Calculated properties

- reconstructed m-HfO₂(001) (initially bare) with 0.9 per nm² of O→2 F substitutions, recoil ejection of HfF from the surface, outward-normal kick to the whole HfF group incl. shared ligands, 6 Hf-O and 1 F-Hf bonds to the surface, Hf 1.42 Å below the highest atom, 1.06 nm² cell, 0 K, one trajectory, 23.85 eV recoil, departing fragment = kicked atoms plus ligands that stayed on them, minus any that broke away: r2SCAN molecular dynamics magnetic moment within the departing fragment's atomic spheres (at 315.27 fs) 0.00 μB